Crystal; Space group; System; Functional; Remark; Result
α-alumina; -; substitutional Ca impurity at the Al site complexed with interstitial Cu, charge +2, spin 1, about C1 symmetry, nucleus: O with 4 Al at 1.90 to 2.13 Å and 1 Cu at 1.92 Å, 1.92 Å from the atom with the most spin; DD-PBE0 on HSE06 geometries; the sign means little, as η is near 1; oxygen-17 quadrupole coupling constant (QCC) -3.43 MHz
polar orthorhombic hafnium oxide; Pca2₁; substitutional Y impurity at the Hf site complexed with interstitial H, charge -1, spin 1/2, about C1 symmetry, nucleus: O with 2 Hf at 2.01 to 2.04 Å and 1 Y at 2.29 Å, 2.37 Å from the atom with the most spin; r2SCAN on HSE06 geometries; "this charge is never the stable one; the electron may be partly the host's own"; "oxygen-17 quadrupole coupling constant (QCC) 0.97 MHz; integrated spin magnetization in the atom's Voronoi volume 0.040 electrons"